formula	case	theory	remark	result
low-density amorphous InGaZnO4 (5.24 g/cm³)	O atom (bonded to 2 In and 2 Ga; 3.05 Å from the defect) at interstitial H (charge -1; as H on metal; nearest metals In at 1.7 Å, Ga at 3.1 Å, Ga at 3.5 Å, Zn at 3.7 Å and Ga at 3.7 Å)	LAK on r2SCAN geometries	such values missed their lab check; a learned potential made the glass; usually not the lowest form at this charge	quadrupole coupling C_Q of ¹⁷O -2.35 MHz
amorphous SiO2 with an OH coverage of 4.1 nm⁻²	etch step (*O)3Si(OH) + HF(g) + NH3(g) → (*O)2SiF(OH) + *OH + NH3(g) (HF breaking the Si-O back bond, with NH3 as the proton's relay), Si site, starting Si-O bonds (Å): 1.60, 1.63, 1.64, 1.64, cell 1.45 nm²	HSE06-D3(BJ)//r2SCAN+rVV10	r2SCAN+rVV10 missed its lab check on barriers; a higher saddle may lie on the way; one patch of a glass that a learned potential made; one site of one small amorphous model; the saddle covers only a later part of the step; the surface is metastable, as it has a lower form	activation barrier (from the adsorbed state) 0.89 eV; transition-state energy (relative to the separated reactants) -0.86 eV